Computed values

rev-vdW-DF2 run on Hf(NH3)Br3* → HfBr3* + NH3* on Hf/N-terminated HfN(100) finished: breaking Hf-N bond distance at the TS = 3.71 Å, magnitude of the imaginary vibrational wavenumber at the saddle point, slab kept rigid = 187 cm⁻¹, q_Bader(ads) at the TS = -0.73 e, zero-point vibrational energy correction to the forward reaction barrier = -0.05 eV